We ran DFT-r2SCAN on Sr7Ag2Au2 (space group Imm2) and found that its number of 4d electrons per silver atom in filled states is 9.9, its band center ε_4d − E$_{F}$ of occupied Ag states is -5.02 eV, its number of 5d electrons per gold atom in filled states is 9.9 and its band center ε_5d − E$_{F}$ of occupied Au states is -4.65 eV.
We ran DFT-HSE06 on CeS$_{3}$ (space group Cmcm, No. 63) and found that its theoretical band-gap energy is 1.4 eV.
We ran DFT-r2SCAN on MnFe3P2 (space group Pm) and found that its μ$_{0M}$ is 1.39 T and its spin polarization ratio at the Fermi level is -1 %.
When tin(II) oxide (space group Pbcm, No. 57) is calculated with r²SCAN+rVV10, the m$_{h}$* along c is 1.0 m_0, the hole effective mass along b is 2.1 m_0 and the effective mass of holes in the a direction is 2.5 m_0.